| Compound | Space group | Case | Functional | Remark | ²⁷Al isotropic hyperfine coupling constant [MHz] | Axial hyperfine coupling constant b of ²⁷Al with A∥ = a + 2b [MHz] |
|---|---|---|---|---|---|---|
| alpha-alumina | R-3c | germanium-hydrogen pair (Ge_Al–H_i), charge -1, spin 1/2, about C3 symmetry, nucleus: Al with 6 O at 1.90 to 1.93 Å, 2.99 Å from the atom with the most spin | HSE06 hybrid DFT | the isotropic part lacks core polarization | -3.88 | 0.73 |